Computed values

## GeSi3 (P2/m, #10)
HSE06 results
lattice parameter a: 6.391 angstrom
lattice parameter b: 3.874 angstrom
c lattice constant: 6.696 angstrom
ρ: 3.142 g/cm³
mean distance to the closest neighbouring atom: 2.361 angstrom
conventional unit cell angle β: 90.01 °